Simulation summary

Q: What does r2SCAN+rVV10 give for C2H9BKN (space group P21/c)?
A: The gap slope with pressure is 120 meV/GPa, the computed gap slope with log volume is -1.37 eV, the computed least direct gap slope with log volume is -1.62 eV and the hydrostatic bulk modulus is 11.4 GPa.

Task: estimate the r2SCAN+U result for SrCaFe(PO4)2 (space group P-1, No. 2).
Answer: gap slope with pressure -1.6 meV/GPa, computed gap slope with log volume 0.13 eV, computed least direct gap slope with log volume 0.13 eV, log moment slope with log volume 0.01 and hydrostatic bulk modulus 80.4 GPa

Task: estimate the r2SCAN+U result for CoSbO4 (space group Cmmm, No. 65).
Answer: gap slope with pressure 17.9 meV/GPa, computed gap slope with log volume -4.24 eV, computed least direct gap slope with log volume -4.24 eV and hydrostatic bulk modulus 237 GPa

Q: What does r2SCAN+rVV10 give for C4H11BBrF4N (space group P21/m, No. 11)?
A: The gap slope with pressure is 20.1 meV/GPa, the computed gap slope with log volume is -0.34 eV, the computed least direct gap slope with log volume is -0.38 eV and the hydrostatic bulk modulus is 16.9 GPa.

Task: estimate the r2SCAN result for BaCaSn (space group Pnma).
Answer: gap slope with pressure -30.8 meV/GPa, computed gap slope with log volume 0.91 eV, computed least direct gap slope with log volume 1.03 eV and hydrostatic bulk modulus 29.6 GPa

Task: estimate the r2SCAN result for Li4(BH4)(NH2)3 (space group I213).
Answer: gap slope with pressure 109 meV/GPa, computed gap slope with log volume -2.59 eV, computed least direct gap slope with log volume -2.84 eV and hydrostatic bulk modulus 23.8 GPa

Task: estimate the r2SCAN result for BaSrCaWO6 (space group Cm, No. 8).
Answer: gap slope with pressure 14.4 meV/GPa, computed gap slope with log volume -1.78 eV, computed least direct gap slope with log volume -1.78 eV and hydrostatic bulk modulus 124 GPa

Q: What does r2SCAN give for Ba2InRuO6 (space group Fm-3m, No. 225)?
A: The gap slope with pressure is -3.3 meV/GPa, the computed gap slope with log volume is 0.52 eV, the log moment slope with log volume is 0.13 and the hydrostatic bulk modulus is 156 GPa.

Q: What does r2SCAN give for Fr2NaRhF6 (space group Fm-3m)?
A: The gap slope with pressure is 19.7 meV/GPa, the computed gap slope with log volume is -0.81 eV, the computed least direct gap slope with log volume is -0.81 eV and the hydrostatic bulk modulus is 40.9 GPa.

Q: What does r2SCAN+rVV10 give for Cr2ZrO8 (space group P-3m1, No. 164)?
A: The gap slope with pressure is -62.0 meV/GPa, the computed gap slope with log volume is 0.84 eV, the computed least direct gap slope with log volume is -0.28 eV and the hydrostatic bulk modulus is 13.5 GPa.

Q: What does r2SCAN+rVV10 give for Sr2ZnBi2 (space group Cmc21)?
A: The gap slope with pressure is 79.4 meV/GPa, the computed gap slope with log volume is -2.45 eV, the computed least direct gap slope with log volume is -2.45 eV and the hydrostatic bulk modulus is 30.9 GPa.

Task: estimate the r2SCAN result for Ca6N3HBr2 (space group P-3m1).
Answer: gap slope with pressure -8.6 meV/GPa, computed gap slope with log volume 0.50 eV, computed least direct gap slope with log volume 0.50 eV and hydrostatic bulk modulus 57.5 GPa

Q: What does r2SCAN give for La5Gd3O12 (space group P1, No. 1)?
A: The gap slope with pressure is 13.9 meV/GPa, the computed gap slope with log volume is -1.76 eV, the log moment slope with log volume is 0.02 and the hydrostatic bulk modulus is 127 GPa.

Task: estimate the r2SCAN result for Ba2SrSi6O12N2 (space group P-3, No. 147).
Answer: gap slope with pressure 35.4 meV/GPa, computed gap slope with log volume -2.79 eV, computed least direct gap slope with log volume -3.82 eV and hydrostatic bulk modulus 78.8 GPa

Q: What does r2SCAN+rVV10 give for CuSe2Cl (space group P21/c, No. 14)?
A: The gap slope with pressure is -69.5 meV/GPa, the computed gap slope with log volume is 1.47 eV, the computed least direct gap slope with log volume is 0.46 eV and the hydrostatic bulk modulus is 21.2 GPa.

Q: What does r2SCAN+rVV10 give for Sr6N3I2Cl (space group P-3m1, No. 164)?
A: The gap slope with pressure is -37.8 meV/GPa, the computed gap slope with log volume is 1.91 eV, the computed least direct gap slope with log volume is 1.91 eV and the hydrostatic bulk modulus is 50.6 GPa.

Q: What does r2SCAN give for Na2Ba2B10O17(OH)2 (space group C2)?
A: The gap slope with pressure is 79.4 meV/GPa, the computed gap slope with log volume is -6.87 eV, the computed least direct gap slope with log volume is -6.87 eV and the hydrostatic bulk modulus is 86.5 GPa.

Q: What does r2SCAN give for SnNbO4 (space group Cm, No. 8)?
A: The gap slope with pressure is -8.1 meV/GPa, the computed gap slope with log volume is 1.26 eV and the hydrostatic bulk modulus is 157 GPa.

Q: What does r2SCAN+U give for Ca2MgFeSi4O12 (space group C2)?
A: The gap slope with pressure is 14.5 meV/GPa, the computed gap slope with log volume is -1.62 eV, the computed least direct gap slope with log volume is -1.63 eV, the log moment slope with log volume is 0.00 and the hydrostatic bulk modulus is 111 GPa.

Task: estimate the r2SCAN result for monoclinic LiYO2 (space group P21/c).
Answer: gap slope with pressure 58.8 meV/GPa, computed gap slope with log volume -6.19 eV, computed least direct gap slope with log volume -6.07 eV and hydrostatic bulk modulus 105 GPa

Task: estimate the r2SCAN+rVV10 result for AlCrSe3 (space group Cmc21).
Answer: gap slope with pressure -85.1 meV/GPa, computed gap slope with log volume 2.89 eV, computed least direct gap slope with log volume 3.06 eV, log moment slope with log volume 0.22 and hydrostatic bulk modulus 33.9 GPa

Q: What does r2SCAN+U give for AgVP2O7 (space group P21/c, No. 14)?
A: The gap slope with pressure is -10.5 meV/GPa, the computed gap slope with log volume is 0.96 eV, the computed least direct gap slope with log volume is 0.96 eV, the log moment slope with log volume is 0.10 and the hydrostatic bulk modulus is 91.5 GPa.

Q: What does r2SCAN give for Ba2SrRhO6 (space group C2/m, No. 12)?
A: The gap slope with pressure is 6.3 meV/GPa, the computed gap slope with log volume is -0.69 eV, the computed least direct gap slope with log volume is -1.29 eV, the log moment slope with log volume is 0.12 and the hydrostatic bulk modulus is 109 GPa.

Q: What does r2SCAN+U give for Fe3O2F2 (space group Pmma, No. 51)?
A: The gap slope with pressure is -6.7 meV/GPa, the computed gap slope with log volume is 0.78 eV, the computed least direct gap slope with log volume is -0.32 eV, the log moment slope with log volume is 0.10 and the hydrostatic bulk modulus is 116 GPa.